Simulation summary

Cu at the coincidence interface of Mo(110) with N-terminated TiN(111), one solute atom per 0.98 nm², matched at 14:13 surface cells, rotated by 0.8°, TiN strained by 0.2% and -2.7% | DFT (r2SCAN) (remark: not checked against measurements; an idealized interface, with no sites tried inside the TiN; the fracture surfaces are metastable) | free-surface segregation energy from a substitutional site in bulk Mo (negative if bound) (solute on the Mo fracture surface): -1.50 eV